crystal  space group  case  method  remark  substitutional energy [eV]
NbMoS2Se2  P3m1  Mo-site Sb, 1 of 4 replaced  GGA-PBE  doubtful: it includes the strain energy of another functional's geometry  4.4
Hf3ZnN  Cmcm  C substituting for N, 1 in 6  r2SCAN+rVV10  -  1.9
Heusler LiAg2Sn  Fm-3m  Pt substituting for Ag, 1 in 16  GGA-PBE  -  -0.7
LaY4N5  R-3m  N-site O (site 2 of 3), 1 of 15 replaced  r²SCAN  doubtful  -3.4